When the reaction Cu(acac)2(g) + 2 [AlCl3]2(g) + 4 H2(g) → CuAl2(s) + 2 Al(acac)Cl2(g) + 8 HCl(g) (acac: acetylacetonate) is calculated with ωB97M-V with measured sublimation enthalpies and rev-vdW-DF2's formation energy of the solid (remark: this method missed its lab check), the ΔH(298 K) of reaction is 4.90 eV.